Simulation summary

Task: estimate the r2SCAN result for GaAs (space group F-43m) doped with 6.9×10²⁰ cm⁻³ Mn occupying 3.12% of the Ga sublattice (periodic array of neutral dopants, at the undoped r2SCAN lattice, site symmetry -43m) (remark: not checked against measurements).
Answer: Δ(E_VBM − E_F) on switching on spin-orbit coupling for the pristine host in the rigid-band approximation (RBA) at the same p-type carrier density 0.097 eV

Q: What does r2SCAN give for SiGe (F-43m) with 6.25% of the Si atoms replaced by Mg (1.5×10²¹ cm⁻³) (ordered alloy, periodic array of neutral dopants, at the undoped r2SCAN lattice) (remark: not checked against measurements)?
A: The Δ(E_VBM − E_F) on switching on spin-orbit coupling for the pristine host in the rigid-band approximation (RBA) at the same p-type carrier density is 0.057 eV.

Task: estimate the r2SCAN result for W_Ti-doped cubic SrTiO3 (Pm-3m) at 6.25% Ti-site occupancy (1.0×10^21 cm^-3) (periodic array of neutral dopants, at the undoped r2SCAN lattice) (remark: not checked against measurements).
Answer: spin-orbit-induced change in the band-filling energy E_F − E_c of the undoped host at equivalent rigid-band electron doping 0.010 eV